Calculated properties

Task: estimate the r2SCAN+rVV10//rev-vdW-DF2 result for the reaction WOCl4(g) + 10 SiH3Cl(g) → WSi2(s) + 7 SiCl2(g) + SiO(g) + 15 H2(g) (remark: this method missed its lab check, putting depositions too far uphill).
Answer: electronic contribution to the reaction energy 10.11 eV, ΔG_rxn (200 °C, each gas at 1 bar) 2.20 eV, ΔG_rxn (300 °C, each gas at 1 bar) 0.74 eV and ΔG_rxn (400 °C, each gas at 1 bar) -0.74 eV

Task: estimate the optB88-vdW//rev-vdW-DF2 result for the reaction Rh(MeCp)(chd)(g) + 12 NH3(g) → Rh(s) + 12 HCN(g) + 39/2 H2(g) (chd: 1,3-cyclohexadiene) (remark: this method missed its lab check, putting depositions too far uphill).
Answer: electronic contribution to the reaction energy 24.07 eV, ΔG_rxn (200 °C, each gas at 1 bar) 7.63 eV, ΔG_rxn (300 °C, each gas at 1 bar) 5.14 eV and ΔG_rxn (400 °C, each gas at 1 bar) 2.60 eV

Q: What does rev-vdW-DF2 give for the reaction Ti(N(CH3)2)4(g) + Si2H6(g) → TiSi2(s) + 4 CH3NCH2(g) + 5 H2(g) (remark: this method missed its lab check, putting depositions too far uphill)?
A: The electronic contribution to the reaction energy is 4.43 eV, the ΔG_rxn (200 °C, each gas at 1 bar) is -0.61 eV, the ΔG_rxn (300 °C, each gas at 1 bar) is -1.50 eV and the ΔG_rxn (400 °C, each gas at 1 bar) is -2.40 eV.

Task: estimate the rev-vdW-DF2 result for the reaction MoH2(EtCp)2(g) + 14 O2(g) → Mo(s) + 14 CO2(g) + 10 H2(g) (remark: this method missed its lab check, putting depositions too far uphill).
Answer: electronic contribution to the reaction energy -54.11 eV, ΔG_rxn (200 °C, each gas at 1 bar) -60.34 eV, ΔG_rxn (300 °C, each gas at 1 bar) -61.36 eV and ΔG_rxn (400 °C, each gas at 1 bar) -62.42 eV

Task: estimate the RPBE//rev-vdW-DF2 result for the reaction Ir(MeCp)(chd)(g) + 9/4 CH3OH(g) → Ir(s) + 6 C2H4(g) + 9/4 CO(g) (chd: 1,3-cyclohexadiene) (remark: this method missed its lab check, putting depositions too far uphill).
Answer: electronic contribution to the reaction energy 2.75 eV, ΔG_rxn (200 °C, each gas at 1 bar) -1.75 eV, ΔG_rxn (300 °C, each gas at 1 bar) -2.58 eV and ΔG_rxn (400 °C, each gas at 1 bar) -3.41 eV

Task: estimate the rev-vdW-DF2 result for the reaction 5 Al(CH3CH(CH2)CH3)3(g) + TiCpCl3(g) → Al3Ti(s) + AlCp(g) + AlCl3(g) + 15 CH3C(CH2)CH3(g) + 15/2 H2(g) (remark: this method missed its lab check, putting depositions too far uphill).
Answer: electronic contribution to the reaction energy 11.35 eV, ΔG_rxn (200 °C, each gas at 1 bar) -3.80 eV, ΔG_rxn (300 °C, each gas at 1 bar) -6.48 eV and ΔG_rxn (400 °C, each gas at 1 bar) -9.18 eV

Q: What does r2SCAN+rVV10//rev-vdW-DF2 give for the reaction Ru(cod)(CO)3(g) → Ru(s) + 13/2 C(s) + 3/2 CO2(g) + 3 CH4(g) (cod: 1,5-cyclooctadiene) (remark: this method missed its lab check, putting depositions too far uphill)?
A: The electronic contribution to the reaction energy is -4.63 eV, the ΔG_rxn (200 °C, each gas at 1 bar) is -6.88 eV, the ΔG_rxn (300 °C, each gas at 1 bar) is -7.31 eV and the ΔG_rxn (400 °C, each gas at 1 bar) is -7.72 eV.

Q: What does rev-vdW-DF2 give for the overall reaction Ru(PF₃)₅(g) + 15 CH₃CH₂OH(g) → Ru(s) + 15 CH₃CHO(g) + 5 PH₃(g) + 15 HF(g) (remark: this method missed its lab check, putting depositions too far uphill)?
A: The electronic contribution to the reaction energy is 22.53 eV, the ΔG_rxn (200 °C, each gas at 1 bar) is 5.44 eV, the ΔG_rxn (300 °C, each gas at 1 bar) is 2.52 eV and the ΔG_rxn (400 °C, each gas at 1 bar) is -0.41 eV.

Q: What does r2SCAN+rVV10//rev-vdW-DF2 give for the reaction Rh(acac)3(g) + AlH3(N(CH3)3)(g) → RhAl(s) + N(CH3)3(g) + 3 CH2CCHCCH(g) + 6 H2O(g) (acac: acetylacetonate) (remark: this method missed its lab check, putting depositions too far uphill)?
A: The electronic contribution to the reaction energy is 10.09 eV, the ΔG_rxn (200 °C, each gas at 1 bar) is 3.08 eV, the ΔG_rxn (300 °C, each gas at 1 bar) is 1.72 eV and the ΔG_rxn (400 °C, each gas at 1 bar) is 0.37 eV.

Task: estimate the r2SCAN+rVV10//rev-vdW-DF2 result for the reaction 21 NiSi(s) + NiCp2(g) → 11 Ni2Si(s) + 10 SiC(s) + 5 H2(g) (remark: this method missed its lab check, putting depositions too far uphill).
Answer: electronic contribution to the reaction energy -6.18 eV, ΔG_rxn (200 °C, each gas at 1 bar) -8.87 eV, ΔG_rxn (300 °C, each gas at 1 bar) -9.23 eV and ΔG_rxn (400 °C, each gas at 1 bar) -9.57 eV

Q: What does rev-vdW-DF2 give for the reaction 3 Ni(EtCp)2(g) + AlCl3(g) → Ni3Al(s) + 6 cyclo[C(CHCH3)CHCHCHCH](g) + 3/2 H2(g) + 3 HCl(g) (remark: this method missed its lab check, putting depositions too far uphill)?
A: The electronic contribution to the reaction energy is 5.56 eV, the ΔG_rxn (200 °C, each gas at 1 bar) is 0.17 eV, the ΔG_rxn (300 °C, each gas at 1 bar) is -0.77 eV and the ΔG_rxn (400 °C, each gas at 1 bar) is -1.72 eV.

Q: What does rev-vdW-DF2 give for the overall reaction Ni(CH₂CHCH₂)₂(g) + 2 SiH₄(g) = NiSi₂(s) + 2 CH₃CHCH₂(g) + 3 H₂(g) (remark: this method missed its lab check, putting depositions too far uphill)?
A: The electronic contribution to the reaction energy is -3.09 eV, the ΔG_rxn (200 °C, each gas at 1 bar) is -4.19 eV, the ΔG_rxn (300 °C, each gas at 1 bar) is -4.44 eV and the ΔG_rxn (400 °C, each gas at 1 bar) is -4.69 eV.

Task: estimate the optB88-vdW//rev-vdW-DF2 result for the reaction RhH(PF3)4(g) + SiCl4(g) + 3/2 H2(g) → RhSi(s) + 4 PF3(g) + 4 HCl(g) (remark: this method missed its lab check, putting depositions too far uphill).
Answer: electronic contribution to the reaction energy 3.47 eV, ΔG_rxn (200 °C, each gas at 1 bar) -0.13 eV, ΔG_rxn (300 °C, each gas at 1 bar) -0.82 eV and ΔG_rxn (400 °C, each gas at 1 bar) -1.50 eV

Q: What does RPBE//rev-vdW-DF2 give for the reaction ScCp3(g) + 5/2 [AlCl3]2(g) + 8 H2(g) → Al3Sc(s) + 2 AlCp(g) + CpH(g) + 15 HCl(g) (remark: this method missed its lab check, putting depositions too far uphill)?
A: The electronic contribution to the reaction energy is 18.85 eV, the ΔG_rxn (200 °C, each gas at 1 bar) is 13.89 eV, the ΔG_rxn (300 °C, each gas at 1 bar) is 12.88 eV and the ΔG_rxn (400 °C, each gas at 1 bar) is 11.89 eV.

Task: estimate the rev-vdW-DF2 result for the reaction Co(tmeda)Cl2(g) + 3 SiH3CH3(g) → CoSi2(s) + tmeda(g) + SiCl2(g) + 3/2 C2H4(g) + 6 H2(g) (tmeda: tetramethylethylenediamine) (remark: this method missed its lab check, putting depositions too far uphill).
Answer: electronic contribution to the reaction energy 1.40 eV, ΔG_rxn (200 °C, each gas at 1 bar) -2.19 eV, ΔG_rxn (300 °C, each gas at 1 bar) -2.82 eV and ΔG_rxn (400 °C, each gas at 1 bar) -3.45 eV

Q: What does optB88-vdW//rev-vdW-DF2 give for the reaction Ir(CH2CHCH2)(CO)3(g) + AlI3(g) + 1/2 H2(g) → IrAl(s) + CH3CHCH2(g) + 3 CO(g) + 3/2 I2(g) (remark: this method missed its lab check, putting depositions too far uphill)?
A: The electronic contribution to the reaction energy is 2.30 eV, the ΔG_rxn (200 °C, each gas at 1 bar) is 0.27 eV, the ΔG_rxn (300 °C, each gas at 1 bar) is -0.14 eV and the ΔG_rxn (400 °C, each gas at 1 bar) is -0.53 eV.

Q: What does optB88-vdW//rev-vdW-DF2 give for the reaction NbBr₅(gas) + 13/4 SiH₃N(CH₃)₂(gas) ⟶ NbSi₂(solid) + 5/4 SiBr₄(gas) + 13/4 CH₃NCH₂(gas) + 13/2 H₂(gas) (remark: this method missed its lab check, putting depositions too far uphill)?
A: The electronic contribution to the reaction energy is 3.31 eV, the ΔG_rxn (200 °C, each gas at 1 bar) is -1.23 eV, the ΔG_rxn (300 °C, each gas at 1 bar) is -2.01 eV and the ΔG_rxn (400 °C, each gas at 1 bar) is -2.81 eV.

Q: What does r2SCAN+rVV10//rev-vdW-DF2 give for the reaction 2 Ni(acac)2(g) + SiCl4(g) + 16 H2(g) → Ni2Si(s) + 10 C2H4(g) + 4 HCl(g) + 8 H2O(g) (acac: acetylacetonate) (remark: this method missed its lab check, putting depositions too far uphill)?
A: The electronic contribution to the reaction energy is 2.87 eV, the ΔG_rxn (200 °C, each gas at 1 bar) is 0.24 eV, the ΔG_rxn (300 °C, each gas at 1 bar) is -0.66 eV and the ΔG_rxn (400 °C, each gas at 1 bar) is -1.49 eV.

Q: What does r2SCAN+rVV10//rev-vdW-DF2 give for the reaction MoCl4(g) + 8 SiH3Cl(g) → MoSi2(s) + 6 SiCl2(g) + 12 H2(g) (remark: this method missed its lab check, putting depositions too far uphill)?
A: The electronic contribution to the reaction energy is 5.83 eV, the ΔG_rxn (200 °C, each gas at 1 bar) is 0.10 eV, the ΔG_rxn (300 °C, each gas at 1 bar) is -0.95 eV and the ΔG_rxn (400 °C, each gas at 1 bar) is -2.02 eV.